- HfTiIr<sub>4</sub>Ga<sub>2</sub> (Cmmm): DFT-PBEsol electronic DOS in a window of about ±0.4 eV centered on the Fermi energy 0.264 states/eV per atom, VRH shear modulus G 104.7 GPa, polycrystalline Young's modulus (Hill) 275.0 GPa, maximum zone-centre phonon frequency ω<sub>max</sub> of the modelled cell 285.0 cm^-1, mixing energy relative to TiIr<sub>2</sub>Ga and HfIr<sub>2</sub>Ga in the I4/mmm structure 8.882 meV atom⁻¹, ν<sub>VRH</sub> 0.314
- BeHg<sub>3</sub>S<sub>4</sub> (P1), Sb<sub>Hg</sub> center (site 3 of 3), site fraction 1/12: PET-MAD-S 1.6 (machine-learned potential) substitutional energy 0.86 eV